Simulation summary

strontium iron niobate (Sr₂FeNbO₆) (P4/mmm) | r2SCAN meta-GGA | density of electronic states g(E) within roughly 0.2 eV on either side of the Fermi level 0.131 states/eV per atom | maximum site-projected spin moment 4.017 μB
FeCdOS (R3m) | GGA-PBE (remark: doubtful: the average over energy may be far from the value at the Fermi level itself, and can even change the other way) | density of electronic states g(E) within roughly 0.2 eV on either side of the Fermi level 0.673 states/eV per atom